DFT results

r2SCAN meta-GGA gives N_O–F_i in α-quartz SiO2 (M_tot = 1 μ_B at q = -1, M_tot = 0 μ_B at q = -2) (remark: it has rearranged away from the named sites; the pair isn't bound at some charges; other motions may carry the capture; one vibration describes it poorly; such barriers missed their lab check, and real ones can be far lower) an activation barrier for capture of a hole at charge -2, Marcus model of 0.49 eV.